Simulation summary

DFT (r2SCAN) run on MoCuO4-III, Co_Mo, 1 in 4 (remark: not the ground state) finished: net spin moment of the cell = 5 μB, largest spin moment on one atom = 1.244 μB
DFT (r2SCAN) run on BeRuSi (space group Fmm2) (remark: doubtful: the gap is so narrow that the bands may be crossed or inverted) finished: calculated band gap = 0.0 eV
N12 run on Ca2SiS4 (space group Fddd), (001) surface, 11.2 Å film finished: electron affinity = 3.1 eV
GLLB-SC run on tetragonal Ga2SiTe (space group I-42d) (remark: doubtful) finished: electron effective mass = 0.17 electron masses
DFT (r2SCAN) run on monoclinic VSr2N3 (space group C2/c), (001) slab, 12.2 Å film finished: ionization energy = 4.0 eV
TM run on rhombohedral Cr3InMg2S8 (space group R-3m), Cl_S (next to 3 Cr and 1 Mg), 1 in 16 (remark: not the ground state; doubtful: it includes the strain energy of another functional's geometry) finished: substitution energy = 0.3 eV
hybrid DFT (HSE06) run on kawazulite (Bi2Te2Se), Sc_Bi, 1 in 14 finished: calculated widest gap near the Fermi level = 1.060 eV, calculated gap between filled and empty levels = 1.060 eV; vs experimental value: Bi2Te2Se (R-3m): band gap 0.3 eV (n-type)
r²SCAN+D3(BJ) run on monoclinic TiZr2HfSe8 (space group C2/m) finished: volume = 25 Å³ per atom
r²SCAN+D3(BJ)+SOC run on tetragonal BiTi3 (space group I4/mcm), (101) slab, 11.8 Å film finished: work function = 3.9 eV
LC-ωPBE run on Ca3PBr2Cl (space group P4/mmm) finished: volume = 28 Å³ per atom
hybrid DFT (HSE06) run on monoclinic Nb5Ta6 (space group C2/m), Nb_Ta (q = 0) (site 1 of 3), 33-atom cell, Ta-rich (remark: doubtful: it includes the strain energy of another functional's geometry) finished: formation energy = 0.0 eV
HISS run on perovskite PbCaO3, (001) slab, 11.3 Å film (remark: doubtful: it includes the strain energy of another functional's geometry) finished: surface energy = 1.1 J/m²
DFT (r2SCAN) run on Sc8InS4 (space group I4/m), (101) surface, 6.9 Å film finished: surface energy = 1.3 J/m²
N12 run on rhombohedral ZnNiPdSr (space group R3m), (11-20) slab, 6.4 Å film finished: work function = 3.2 eV
MS-B86bl run on Heusler CuNi2Sb, (110) slab, 6.3 Å film finished: calculated band gap = 0.0 eV
DFT (r2SCAN) run on orthorhombic MnAg2SbSe4 (space group Pmn2_1) finished: bulk modulus = 45 GPa
optPBE-vdW run on RhCu2In (space group P4/mmm), Co substituting for Rh, 1 in 8 finished: density of states within about 0.4 eV of the Fermi level = 0.325 states/eV per atom
DFT (LDA) run on tetragonal YGe (space group I4_1/amd), (001) slab, 10.6 Å film (remark: doubtful: it includes the strain energy of another functional's geometry) finished: surface energy = 1.1 J/m²
PBEsol+DMFT run on monoclinic Mo2Si3C5 (space group Cm), H_i (q = 0), 30-atom cell finished: largest lasting moment of a d shell in the paramagnet = 0.185 μB, largest instantaneous moment of a d shell = 1.760 μB
DFT-PBEsol run on tetragonal Cr2YbSi2 (space group I4/mmm), (100) slab, 3.7 Å film finished: surface energy = 2.1 J/m²
rev-vdW-DF2 run on dreyerite (VBiO4), (100) slab, 7.3 Å film finished: calculated band gap = 3.1 eV
SevenNet-0 (machine-learned potential) run on CeCuOTe (space group P4/nmm) finished: volume = 20 Å³ per atom
DFT (r2SCAN) run on tetragonal TlFe2Se2 (space group I4/mmm) (remark: doubtful: the cell's symmetry or starting geometry may have kept it from a lower structure) finished: density of states within about 0.4 eV of the Fermi level = 0.568 states/eV per atom, spin polarisation near the Fermi level = -74.93 %
OFR2 run on A15 SnV3, Cr_Sn, 1 in 8 finished: density of states within about 0.4 eV of the Fermi level = 1.232 states/eV per atom
r²SCAN+D3(BJ) run on 2H-TaSe2 (space group P63/mmc), N substituting for Se, 1 in 16 (remark: doubtful: the cells may differ in a second way, such as a distortion that only some of them made, so their differences needn't come from the stated change) finished: substitution energy = 0.7 eV
MS-PBEl run on cubic Ag3Te (space group Pm-3m), (311) slab, 7.7 Å film finished: electron affinity = 4.8 eV
LAK run on tetragonal CdO (space group I4/m), (101) slab, 10.4 Å film finished: calculated band gap = 1.1 eV; vs experimental value: bulk CdO (Fm-3m): optical gap 2.3 eV
HLE17 run on trigonal Cd2STe (space group P3m1), N_S (site 2 of 3), 1 in 9 finished: calculated widest gap near the Fermi level = 1.101 eV, calculated gap between filled and empty levels = 0.000 eV
DFT-PBEsol run on WRhPt14 (space group P4/mmm), neutral W-on-Pt antisite (site 2 of 5), 32-atom cell, from the pure elements finished: formation energy = -0.2 eV
BEEF-vdW run on Y6PdCu5 (space group Cmmm) finished: density of states within about 0.4 eV of the Fermi level = 0.738 states/eV per atom
DFT-PBEsol run on hexagonal GaHf3N2 (space group P6_3/mmc), B_i (q = 0), 48-atom cell, from the pure elements finished: formation energy = 0.3 eV
DFT-PBEsol run on tetragonal InPt8 (space group I4/mmm) finished: density of states within about 0.2 eV of the Fermi level = 0.974 states/eV per atom